DFT results

orthorhombic La3Si (space group Cmcm), (111)-oriented surface
functional: DFT-r2SCAN
WF: 3.14 eV

CaPd6Ag (space group P4/mmm), (112) surface
functional: DFT-r2SCAN
WF: 4.14 eV

trigonal MoNbTi (space group P3m1), (11-20)-oriented surface
functional: DFT-r2SCAN
WF: 4.51 eV

hexagonal Pt2Fe3La (space group P6/mmm), (21-30)-oriented surface
functional: DFT-r2SCAN
WF: 3.36 eV

Ru2HfAl (space group Fm-3m), (210) surface
functional: DFT-r2SCAN
WF: 4.03 eV

orthorhombic TaTi3YN5 (space group Pmmn), (106)-oriented surface
functional: DFT-PBEsol
WF: 3.26 eV

hexagonal Ga3Nb2Zr3C (space group P63/mcm), (0001)-oriented surface
functional: DFT-r2SCAN
WF: 3.59 eV

orthorhombic VSeS (space group Imma), (100)-oriented surface
functional: DFT-PBEsol
WF: 5.36 eV

hexagonal W3ScN6 (space group P63/mcm), (0001)-oriented surface
functional: DFT-r2SCAN
WF: 2.90 eV

hexagonal Zr9N10 (space group P63/mmc), (0001)-oriented surface
functional: DFT-PBEsol
WF: 5.92 eV

cubic HgAgHf6 (space group Pm-3), (210)-oriented surface
functional: r²SCAN+rVV10
WF: 3.92 eV

tetragonal lanthanum carbide, (110)-oriented surface
functional: r²SCAN+rVV10
WF: 2.26 eV

Pt3Cu2Ga2 (space group Ibam), (021) surface
functional: DFT-r2SCAN
WF: 4.90 eV

MgNb3S6 (space group P63/mcm), (0001) surface
functional: r²SCAN+rVV10
WF: 3.63 eV

orthorhombic Pt2MgSr2 (space group Immm), (112)-oriented surface
functional: DFT-r2SCAN
WF: 2.90 eV

AgCd8 (space group I4/mmm), (301) surface
functional: DFT-r2SCAN
WF: 4.06 eV

L12 Pd3Fe, (111)-oriented surface
functional: DFT-r2SCAN
WF: 4.92 eV

monoclinic Y2C2Te (space group C2/m), (11-2)-oriented surface
functional: DFT-r2SCAN
WF: 2.97 eV

monoclinic HfSc5N5 (space group C2/m), (101)-oriented surface
functional: r²SCAN+rVV10
WF: 2.42 eV

monoclinic SnNi (space group C2/m), (110)-oriented surface, non-spin-polarized
functional: DFT-r2SCAN
WF: 4.54 eV

Y2Pt (space group Pnma), (112) surface
functional: DFT-r2SCAN
WF: 3.35 eV

trigonal Al2YSi2 (space group P-3m1), (01-13)-oriented surface
functional: DFT-r2SCAN
WF: 4.19 eV

Zr2BS (space group P63/mmc), (10-12) surface
functional: DFT-r2SCAN
WF: 2.88 eV

rhombohedral cupric telluride (CuTe) (space group R-3m), (10-17)-oriented surface
functional: r²SCAN+D4
WF: 5.17 eV